We ran MS1 on Al₂CoPt [P4/mmm] and found that its density of states within about 0.4 eV of the Fermi energy is 0.309 states/eV per atom. We ran DFT (r2SCAN) on Sc2Co3Si [P63/mmc] and found that its density of states within about 0.4 eV of the Fermi energy is 0.928 states/eV per atom.